DFT results

tetragonal P42/nmc HfO2 with In and Nb substituting 3.12% and 3.12% of the cations, respectively, relaxed lattice parameters and positions (zero stress), one Hf30InNbO64 SQS, no configurational averaging; PBEsol (remark: the same calculation in r2SCAN+rVV10 missed its lab check); relative energy (polar Pca2_1 phase = 0): 69.0 meV per formula unit
reaction Br2 + InCl2(AsH2)(H2O) → AsH2Br + InBrCl2(H2O) in aqueous solution, purely implicit solvation in pure water, undissociated molecules at 1 M; DLPNO-CCSD(T)/CBS//B3LYP-D4 plus ωB97M-V/SMD solvation (remark: checked against only a few measurements); G(products) − G(reactants) at 25 °C: -187.8 kJ mol⁻¹
a Si vacancy near the interface of SiO2 on Si(110), 2.9 Å into the Si from interface 1, at a site bonded to 4 Si; TASK (remark: one site in one model; one charge is only metastable; a nearby site is lower; a lower state of another sort isn't counted; the same calculation in HSE06 missed its lab check); +1/0 CTL with respect to the VBM of Si: -0.28 eV
otherwise H-covered Ge(110), reaction Cl* + H* → HCl(g) (recombinative desorption) at two bonded surface atoms (Ge-Cl and Sn-H), 1.36 nm² cell; transition-state theory on rev-vdW-DF2//r2SCAN+rVV10 (remark: r2SCAN+rVV10 missed its lab check on barriers); log10 of k in 1/s for the activated step at a temperature of 300 °C: 0.5; log10 of k in 1/s for the activated step at a temperature of 400 °C: 2.4; log10 of k in 1/s for the activated step at a temperature of 500 °C: 3.8
pristine ruthenium (0001) substrate, surface Ru atom (bonded to 9 Ru, and to O of the adsorbate; level with the adsorbate-free surface's top heavy atom) beside reacted HCOOH (split into CHO2 (on Ru) and H (on Ru)), adsorbed at a surface density of 0.99 × 10¹⁴ per cm²; r2SCAN+rVV10 (remark: other products may be lower); minimum Ru–Ru bond length: 2.59 Å; length of the longest ruthenium–ruthenium bond: 2.76 Å; substrate–adsorbate bond distance d(Ru–O): 2.16 Å
adlayer of atomic Si on Si-terminated PtSi(011) (axes b < a < c), periodic surface cell of 1.58 square nanometres; rev-vdW-DF2 (remark: not checked against measurements); ΔE_f per adsorbate at 0.6 nm^-2 vs. SiH4(g) and H2(g), mean: 0.04 eV; ΔE_f per adsorbate at 10.1 nm^-2 vs. SiH4(g) and H2(g), mean: -0.18 eV; ΔE_f per adsorbate at 12.7 nm^-2 vs. SiH4(g) and H2(g), mean: -0.13 eV; ΔE_f per adsorbate at 15.8 nm^-2 vs. SiH4(g) and H2(g), mean: -0.10 eV
Ta(NMe2)5 adsorbed on bare Ir(111), not dissociated, surface concentration 0.98E14 cm-2; r2SCAN+rVV10 (remark: partly dissociated, with a bond stretched by over 18%); E_def,surf: 0.85 eV; energy cost of distorting the adsorbate from its free geometry to its adsorbed geometry: 5.31 eV; interaction energy of adsorbate and substrate frozen in their adsorbed geometries: -8.19 eV; E_c^nl contribution to E_ads: -1.86 eV
RhAl(s) growth from RhH(PF3)4 and AlH(CH3)2 vapors with 4 PF3 and 2 CH4 as gaseous by-products per formula unit; rev-vdW-DF2 (remark: this method missed its lab check, putting depositions too far uphill); E_elec(products) − E_elec(reactants): -2.04 eV; reaction Gibbs energy at 200 °C with all gaseous species at partial pressures of 1 bar: -4.63 eV; reaction Gibbs energy at 300 °C with all gaseous species at partial pressures of 1 bar: -5.15 eV; reaction Gibbs energy at 400 °C with all gaseous species at partial pressures of 1 bar: -5.65 eV
Si(110) slab with the remaining surface sites capped by H atoms, reaction Si2Cl6(g) → Si2Cl5* + Cl* (dissociative adsorption) at two bonded surface atoms (bare Si and bare Si), computational cell spanning 1.25 nm^2; RPBE//r2SCAN+rVV10 (remark: r2SCAN+rVV10 missed its lab check on barriers); transition-state energy above the adsorbed reactants: 0.55 eV; transition-state energy relative to the separated reactants: 0.81 eV; backward energy barrier: 1.63 eV; overall ΔE‡ (greatest rise from any state to any that follows it): 0.81 eV
interstitial F at the Σ5 (310)[001] symmetric tilt grain boundary in θ-CuAl2, A = 0.91 nm² per solute; r2SCAN (remark: not checked against measurements); Rice-Wang change in cleavage work per impurity atom (negative when embrittling), impurity at its minimum-energy site on either cleaved surface: -1.42 eV; change in work of separation per unit area (solute at its most stable site on either fracture surface): -0.25 J/m²; solute segregation energy to the free surface of CuAl2, interstitial bulk reference, most favourable site on either fracture surface (negative favours segregation): -1.53 eV
CuAl (C2/m), Al vacancy, site of multiplicity 4 and symmetry m, lowest such form found, cell with β = 125°; r2SCAN + dilute-defect thermodynamics (remark: this method missed its lab check on diffusion in compounds); apparent activation energy of defect formation at 300 °C in the perfectly stoichiometric compound: 1.41 eV; effective formation energy at 300 °C with 0.2 at.% excess Al: 1.67 eV; effective formation energy at 300 °C with 0.2 at.% excess Cu: 1.19 eV
pristine tungsten (110) substrate, surface W atom (bonded to 10 W, and to S of the adsorbate; level with the adsorbate-free surface's top heavy atom; one of 2 alike) beside intact adsorbed PhSH, adsorbed at a surface density of 0.88 × 10¹⁴ per cm²; r2SCAN ΔSCF on r2SCAN+rVV10 geometries (remark: its lab check passed, but had no case like this; at best metastable, as a reacted form is lower); W 4f7/2 XPS peak position on a Fermi-referenced binding-energy scale calibrated with one measured line: 31.12 eV; W 4f7/2 binding energy shift relative to the substrate peak: -0.28 eV; initial-state W 4f7/2 chemical shift referenced to the substrate signal: -0.19 eV; W 4f7/2 final-state shift vs. the substrate line: -0.09 eV
polar orthorhombic (Pca21) HfO2 with Zr on 25% of the cation sites, with the dopants filling adjacent cation planes in turn, normal to the polar phase's c axis, stress-free, Hf24Zr8O64 cell, uniform polarization reversal with the polar and spacer layers swapping roles; LDA (remark: not checked against measurements; another path to the same state is lower); energy barrier to polarisation reversal, ΔE_b: 138.3 meV per formula unit
(101)-oriented α-cristobalite SiO2 with 4.9 single surface silanol groups per square nanometer, etch step (*O)3Si(CH3) + HCl(g) → (*O)3SiCl + CH4(g) (HCl replacing CH3), lateral cell size: 1.63 nm²; r2SCAN+rVV10; ΔE_ZPE, adsorbed reactant to TS: 0.02 eV; ZPE correction to the transition-state energy relative to the separated reactants: 0.08 eV; zero-point vibrational energy (ZPVE) correction to the pre-reaction adsorption energy: 0.05 eV; ZPVE term in ΔE_r (sep. reactants → sep. products): 0.07 eV
slab model of the antipolar orthorhombic Pbca ZrO2 (001) surface (free-standing, 4 cation layers), indices defined for lattice constants 10.1, 5.3, 5.1 Å, nothing adsorbed; r2SCAN on r2SCAN+rVV10 geometries (remark: not checked against measurements; it may have no barrier to the lower form; only metastable); surface energy (mean of both faces): 1.76 J/m²; energy measured from that of the bulk P21/c monoclinic structure: 768.0 meV per cation; vacuum-level difference ΔE_vac between the two sides (absolute value): 0.00 eV
bare TiN(100), C atom (bonded to 3 F and C; one of 2 alike) of intact adsorbed hexafluoroacetylacetone (enol), coverage 0.86 per nm²; PBEsol ΔSCF on r2SCAN+rVV10 geometries (remark: its lab check passed, but had no case like this; at best metastable, as a reacted form is lower); C 1s XPS peak position on a Fermi-referenced binding-energy scale calibrated with one measured line: 291.85 eV